Task: estimate the LDA result for BaMgAsF [P4/nmm, #129].
Answer: calculated energy gap 1.47 eV

Task: estimate the r2SCAN result for a Zn substitutional on Sn in LaIrSn [P31m, #157] (site fraction 1/9).
Answer: substitutional energy 0.97 eV